Within r²SCAN, an Au substitutional on Ge (Au_Ge) in zinc-blende GeSi (ordered approximant, net defect charge -1 e) (remark: rough, as its electronic state depends on the k-points; sensitive to a small gap between the defect's levels) is found to have an Au–Si bond-stretching stiffness for each of the 3 Si atoms closest to Au of 7.1 eV/Å² and a bond-stretching force constant k between Au and its 4th closest Si atom of 6.5 eV/Å².